Computed values

Task: estimate the r²SCAN result for YAg8Ga4 [I4/mmm].
Answer: imaginary dielectric function ε2 (interband only) at 3 eV 10 and imaginary dielectric function ε2 (interband only) at 5 eV 4.7

Task: estimate the r²SCAN result for LaPtGa₂Si [I4mm, no. 107].
Answer: imaginary dielectric function ε2 (interband only) at 0.5 eV 26, imaginary dielectric function ε2 (interband only) at 0.75 eV 47, imaginary dielectric function ε2 (interband only) at 1 eV 39, imaginary dielectric function ε2 (interband only) at 1.25 eV 28, imaginary dielectric function ε2 (interband only) at 1.5 eV 27 and imaginary dielectric function ε2 (interband only) at 2 eV 23

Q: What does r²SCAN give for ZrVCr [Imma, no. 74]?
A: The imaginary dielectric function ε2 (interband only) at 3 eV is 19 and the imaginary dielectric function ε2 (interband only) at 5 eV is 9.6.

Task: estimate the r²SCAN result for Y₅Rh₂Ir [Pbam, no. 55].
Answer: imaginary dielectric function ε2 (interband only) at 3 eV 15 and imaginary dielectric function ε2 (interband only) at 5 eV 6.4

Q: What does r²SCAN give for Ti₃MnFe₄ [P4/mmm, no. 123]?
A: The imaginary dielectric function ε2 (interband only) at 0.5 eV is 73, the imaginary dielectric function ε2 (interband only) at 0.75 eV is 49, the imaginary dielectric function ε2 (interband only) at 1 eV is 34, the imaginary dielectric function ε2 (interband only) at 1.25 eV is 28, the imaginary dielectric function ε2 (interband only) at 1.5 eV is 20 and the imaginary dielectric function ε2 (interband only) at 2 eV is 18.

Task: estimate the r²SCAN result for Au5Ge [C2].
Answer: imaginary dielectric function ε2 (interband only) at 3 eV 10 and imaginary dielectric function ε2 (interband only) at 5 eV 5.9

Task: estimate the r²SCAN result for Na4MgIn3 [P-4m2].
Answer: imaginary dielectric function ε2 (interband only) at 3 eV 10 and imaginary dielectric function ε2 (interband only) at 5 eV 1.6

Q: What does r²SCAN give for ordered CoGe₀.₅Si₀.₅ [P2₁, no. 4]?
A: The imaginary dielectric function ε2 (interband only) at 3 eV is 9.2 and the imaginary dielectric function ε2 (interband only) at 5 eV is 14.

Q: What does r²SCAN give for Ti2MnRh2CuAl2 [P-4m2]?
A: The imaginary dielectric function ε2 (interband only) at 0.5 eV is 37, the imaginary dielectric function ε2 (interband only) at 0.75 eV is 24, the imaginary dielectric function ε2 (interband only) at 1 eV is 20, the imaginary dielectric function ε2 (interband only) at 1.25 eV is 22, the imaginary dielectric function ε2 (interband only) at 1.5 eV is 22 and the imaginary dielectric function ε2 (interband only) at 2 eV is 28.

Q: What does r²SCAN give for LaY2Pt4 [Immm]?
A: The imaginary dielectric function ε2 (interband only) at 3 eV is 18 and the imaginary dielectric function ε2 (interband only) at 5 eV is 7.4.

Task: estimate the r²SCAN result for La₂PtIn₃ [P6₃/mmc, no. 194].
Answer: imaginary dielectric function ε2 (interband only) at 0.5 eV 61, imaginary dielectric function ε2 (interband only) at 0.75 eV 52, imaginary dielectric function ε2 (interband only) at 1 eV 35, imaginary dielectric function ε2 (interband only) at 1.25 eV 27, imaginary dielectric function ε2 (interband only) at 1.5 eV 25 and imaginary dielectric function ε2 (interband only) at 2 eV 25

Task: estimate the r²SCAN result for LaIrPd [Imma].
Answer: imaginary dielectric function ε2 (interband only) at 0.5 eV 57, imaginary dielectric function ε2 (interband only) at 0.75 eV 34, imaginary dielectric function ε2 (interband only) at 1 eV 33, imaginary dielectric function ε2 (interband only) at 1.25 eV 38, imaginary dielectric function ε2 (interband only) at 1.5 eV 42 and imaginary dielectric function ε2 (interband only) at 2 eV 23

Task: estimate the r²SCAN result for CoNiPt₂ [P4/mmm, no. 123].
Answer: imaginary dielectric function ε2 (interband only) at 3 eV 15 and imaginary dielectric function ε2 (interband only) at 5 eV 5.9

Q: What does r²SCAN give for Ca₂Cu₃AgSn₄ [P4̄m2, no. 115]?
A: The imaginary dielectric function ε2 (interband only) at 0.5 eV is 51, the imaginary dielectric function ε2 (interband only) at 0.75 eV is 31, the imaginary dielectric function ε2 (interband only) at 1 eV is 18, the imaginary dielectric function ε2 (interband only) at 1.25 eV is 24, the imaginary dielectric function ε2 (interband only) at 1.5 eV is 18 and the imaginary dielectric function ε2 (interband only) at 2 eV is 7.6.

Task: estimate the r²SCAN result for TaFeIrPt [Pmmm].
Answer: imaginary dielectric function ε2 (interband only) at 0.5 eV 20, imaginary dielectric function ε2 (interband only) at 0.75 eV 20, imaginary dielectric function ε2 (interband only) at 1 eV 21, imaginary dielectric function ε2 (interband only) at 1.25 eV 21, imaginary dielectric function ε2 (interband only) at 1.5 eV 26 and imaginary dielectric function ε2 (interband only) at 2 eV 34

Task: estimate the r²SCAN result for Nb₁₄WRh [Cmmm, no. 65].
Answer: imaginary dielectric function ε2 (interband only) at 3 eV 19 and imaginary dielectric function ε2 (interband only) at 5 eV 19

Task: estimate the r²SCAN result for CaNi₂GeAs [I4mm, no. 107].
Answer: imaginary dielectric function ε2 (interband only) at 3 eV 11 and imaginary dielectric function ε2 (interband only) at 5 eV 7.2

Q: What does r²SCAN give for La₂ScHfP₄ [P2/m, no. 10]?
A: The imaginary dielectric function ε2 (interband only) at 0.5 eV is 2.5, the imaginary dielectric function ε2 (interband only) at 0.75 eV is 0.64, the imaginary dielectric function ε2 (interband only) at 1 eV is 0.42, the imaginary dielectric function ε2 (interband only) at 1.25 eV is 4.4, the imaginary dielectric function ε2 (interband only) at 1.5 eV is 6.8 and the imaginary dielectric function ε2 (interband only) at 2 eV is 9.2.

Task: estimate the r²SCAN result for Er2Ni2Al [Immm].
Answer: imaginary dielectric function ε2 (interband only) at 0.5 eV 69, imaginary dielectric function ε2 (interband only) at 0.75 eV 46, imaginary dielectric function ε2 (interband only) at 1 eV 35, imaginary dielectric function ε2 (interband only) at 1.25 eV 28, imaginary dielectric function ε2 (interband only) at 1.5 eV 21 and imaginary dielectric function ε2 (interband only) at 2 eV 18

Task: estimate the r²SCAN result for YCoNi [P6̄m2, no. 187].
Answer: imaginary dielectric function ε2 (interband only) at 3 eV 15 and imaginary dielectric function ε2 (interband only) at 5 eV 4.9

Task: estimate the r²SCAN result for BaPt2Sb2 [P4/nmm].
Answer: imaginary dielectric function ε2 (interband only) at 0.5 eV 42, imaginary dielectric function ε2 (interband only) at 0.75 eV 27, imaginary dielectric function ε2 (interband only) at 1 eV 25, imaginary dielectric function ε2 (interband only) at 1.25 eV 22, imaginary dielectric function ε2 (interband only) at 1.5 eV 16 and imaginary dielectric function ε2 (interband only) at 2 eV 12

Task: estimate the r²SCAN result for GaSn₅ [Cmmm, no. 65].
Answer: imaginary dielectric function ε2 (interband only) at 3 eV 7.8 and imaginary dielectric function ε2 (interband only) at 5 eV 1.3

Q: What does r²SCAN give for Y₂Au₂Sn [P4/mbm, no. 127]?
A: The imaginary dielectric function ε2 (interband only) at 0.5 eV is 39, the imaginary dielectric function ε2 (interband only) at 0.75 eV is 48, the imaginary dielectric function ε2 (interband only) at 1 eV is 37, the imaginary dielectric function ε2 (interband only) at 1.25 eV is 29, the imaginary dielectric function ε2 (interband only) at 1.5 eV is 24 and the imaginary dielectric function ε2 (interband only) at 2 eV is 23.

Q: What does r²SCAN give for Sr₃Rh₂Pd₂As₄ [P3̄m1, no. 164]?
A: The imaginary dielectric function ε2 (interband only) at 3 eV is 7.2 and the imaginary dielectric function ε2 (interband only) at 5 eV is 6.2.

Q: What does r²SCAN give for YNb₂Ru₂ [I4/mmm, no. 139]?
A: The imaginary dielectric function ε2 (interband only) at 3 eV is 22 and the imaginary dielectric function ε2 (interband only) at 5 eV is 15.

Q: What does r2SCAN+rVV10 give for Sr₃Pt₄Sb₄ [Immm, no. 71]?
A: The imaginary dielectric function ε2 (interband only) at 0.5 eV is 35, the imaginary dielectric function ε2 (interband only) at 0.75 eV is 25, the imaginary dielectric function ε2 (interband only) at 1 eV is 14, the imaginary dielectric function ε2 (interband only) at 1.25 eV is 14, the imaginary dielectric function ε2 (interband only) at 1.5 eV is 15 and the imaginary dielectric function ε2 (interband only) at 2 eV is 9.1.

Q: What does r²SCAN give for Pd₅ZnP [P4/mmm, no. 123]?
A: The imaginary dielectric function ε2 (interband only) at 0.5 eV is 37, the imaginary dielectric function ε2 (interband only) at 0.75 eV is 29, the imaginary dielectric function ε2 (interband only) at 1 eV is 34, the imaginary dielectric function ε2 (interband only) at 1.25 eV is 33, the imaginary dielectric function ε2 (interband only) at 1.5 eV is 30 and the imaginary dielectric function ε2 (interband only) at 2 eV is 24.

Q: What does r²SCAN give for SrAu10Al2 [Fmmm]?
A: The imaginary dielectric function ε2 (interband only) at 3 eV is 6.4 and the imaginary dielectric function ε2 (interband only) at 5 eV is 4.9.

Task: estimate the r²SCAN result for Ti2Ir2In [P4/mbm].
Answer: imaginary dielectric function ε2 (interband only) at 3 eV 20 and imaginary dielectric function ε2 (interband only) at 5 eV 13

Q: What does r²SCAN give for CaScAu₄Ga₂ [R3̄m, no. 166]?
A: The imaginary dielectric function ε2 (interband only) at 0.5 eV is 94, the imaginary dielectric function ε2 (interband only) at 0.75 eV is 72, the imaginary dielectric function ε2 (interband only) at 1 eV is 42, the imaginary dielectric function ε2 (interband only) at 1.25 eV is 27, the imaginary dielectric function ε2 (interband only) at 1.5 eV is 19 and the imaginary dielectric function ε2 (interband only) at 2 eV is 10.

Task: estimate the r²SCAN result for La2Al [Pnma].
Answer: imaginary dielectric function ε2 (interband only) at 3 eV 11 and imaginary dielectric function ε2 (interband only) at 5 eV 5.1

Task: estimate the r2SCAN+rVV10 result for Sb₅Se₈ [F4̄3m, no. 216].
Answer: imaginary dielectric function ε2 (interband only) at 3 eV 14 and imaginary dielectric function ε2 (interband only) at 5 eV 8.7